Computed values

We ran DFT-r2SCAN on TaB12 (space group Fm-3m) and found that its magnetic moment per atom is 0.00 Bohr magnetons per atom. We ran r2SCAN+rVV10 on Ga4SnGeTe2 (space group I-42m) and found that its magnetic moment per atom is 0.00 Bohr magnetons per atom. We ran DFT-PBEsol on Hf7C5Cl4 (space group P-3m1) and found that its magnetic moment per atom is 0.00 Bohr magnetons per atom. When HBO (space group Pmmn) is calculated with HSE06+D3, the magnetic moment per atom is 0.00 Bohr magnetons per atom. We ran DFT-r2SCAN on Ge3As4 (space group I-42m) and found that its magnetic moment per atom is 0.00 Bohr magnetons per atom. We ran HSE06+D3 on InSe (space group R3m) and found that its magnetic moment per atom is 0.00 Bohr magnetons per atom. When NaNO2 (space group Imm2) is calculated with r2SCAN+rVV10, the magnetic moment per atom is 0.00 Bohr magnetons per atom. We ran r2SCAN+rVV10 on Sb2SiO5 (space group Cmc21) and found that its magnetic moment per atom is 0.00 Bohr magnetons per atom. We ran HSE06+D3 on Bi2Te2Se (space group R-3m) and found that its magnetic moment per atom is 0.00 Bohr magnetons per atom. We ran DFT-r2SCAN on Mo2Zr2C3 (space group C2/m) and found that its magnetic moment per atom is 0.00 Bohr magnetons per atom. We ran DFT-r2SCAN on Lu3O4F (space group C2) and found that its magnetic moment per atom is 0.00 Bohr magnetons per atom. When CdSbP (space group P41212) is calculated with DFT-HSE06, the magnetic moment per atom is 0.00 Bohr magnetons per atom. When Tc3Hf5O (space group P4/mmm) is calculated with DFT-PBEsol, the magnetic moment per atom is 0.00 Bohr magnetons per atom. When V3Bi2Cs3O12 (space group P63) is calculated with DFT-r2SCAN, the magnetic moment per atom is 0.00 Bohr magnetons per atom. We ran DFT-r2SCAN on Ga2BiO6 (space group P42/mnm) (remark: the magnetic order is undecided) and found that its magnetic moment per atom is 0.11 Bohr magnetons per atom. When Sn(NH3)ICl (space group P-1) is calculated with rev-vdW-DF2, the magnetic moment per atom is 0.00 Bohr magnetons per atom. We ran r2SCAN+rVV10 on BaMn2OTe2 (space group Pmmn) and found that its magnetic moment per atom is 0.00 Bohr magnetons per atom. When V2O3 (space group Ibca) is calculated with r2SCAN+U, the magnetic moment per atom is 0.00 Bohr magnetons per atom. When CuAgO3 (space group Cc) is calculated with DFT-r2SCAN, the magnetic moment per atom is 0.00 Bohr magnetons per atom. We ran DFT-r2SCAN on In6CdMg2Ge3P12 (space group I222) and found that its magnetic moment per atom is 0.00 Bohr magnetons per atom. When Hg4Sb2ONF12 (space group F-43m) is calculated with r2SCAN+rVV10, the magnetic moment per atom is 0.00 Bohr magnetons per atom. We ran DFT-r2SCAN on Ba2RhCd (space group P21/m) and found that its magnetic moment per atom is 0.00 Bohr magnetons per atom. We ran r2SCAN+rVV10 on Sn2CaS4 (space group Cmmm) and found that its magnetic moment per atom is 0.00 Bohr magnetons per atom. We ran r2SCAN+rVV10 on WNa3Sb3Te2O18 (space group P321) and found that its magnetic moment per atom is 0.00 Bohr magnetons per atom. We ran r2SCAN+rVV10 on Rb2TlBaBi4O12 (space group P4/mmm) and found that its magnetic moment per atom is 0.00 Bohr magnetons per atom. When Ca4MgS5 (space group I4/m) is calculated with DFT-r2SCAN, the magnetic moment per atom is 0.00 Bohr magnetons per atom. When NiLu2P2 (space group P63/mmc) is calculated with DFT-r2SCAN, the magnetic moment per atom is 0.00 Bohr magnetons per atom. We ran DFT-HSE06 on AuZnAgSiTe4 (space group I-4) and found that its magnetic moment per atom is 0.00 Bohr magnetons per atom. When ZnP8Te (space group P21/m) is calculated with r2SCAN+rVV10, the magnetic moment per atom is 0.00 Bohr magnetons per atom. When Co5V2Ti3Li3Ge5 (space group Imm2) is calculated with r2SCAN+rVV10, the magnetic moment per atom is 0.00 Bohr magnetons per atom. When CuLaO3 (space group R-3c) is calculated with DFT-r2SCAN, the magnetic moment per atom is 0.00 Bohr magnetons per atom. We ran DFT-HSE06 on SnGa2MnN4 (space group I-42m) and found that its magnetic moment per atom is 0.00 Bohr magnetons per atom.